Simulation summary

r2SCAN gives Mn6Ge2B (Fm-3m) a volume of 13.6 Å³ per atom.
r2SCAN predicts that NaZr2S3 (P-3m1) has a volume of 19.3 Å³ per atom.